First-principles data

Formula  Space group  Theory  Remark  Result
wurtzite aluminum nitride  P6₃mc  G₀W₀@r2SCAN  -  calculated smallest direct gap from G0W0 with spin-orbit coupling 6.41 eV; calculated G0W0+SOC direct–fundamental gap difference 0.00 eV
trigonal Ba₃Sc₂IrO₉  P3̄m1  r2SCAN  -  average volume per atom 13.9 Å3/atom
hexagonal NaIrSe₂  P6₃/mmc  r2SCAN+rVV10  -  formation energy per atom -0.70 eV atom⁻¹
Na2Li2NbO4  I4/mmm  r2SCAN  the magnetic order is undecided  magnetic moment per atom 0.08 μB/atom